Calculated properties

Task: estimate the PBEsol result for the band of the bend of OH bonded to Si (mixed with the Si-O stretch of OH bonded to Si; motion of the slab's own bonds; 2 modes per cell) at the reacting site before the step O-HfBr3* + H → O-HfBr2* + HBr (earlier: HfBr4 binds at O-H and loses Br as HBr) on α-cristobalite SiO2(101) with 4.9 single silanols per nm² (1.6 nm² cell) (remark: not checked against measurements; less sure, as it couples to atoms that were held).
Answer: IR intensity per cell with the field normal to the surface 68 km/mol